DFT results

InB4PSb2As2 (space group P1, no. 1) by optB86b-vdW (remark: doubtful: it includes the strain energy of another functional's geometry) -> energy of mixing from InB4PSb4 and InB4PAs4 in the I-4 structure 23.73 meV/atom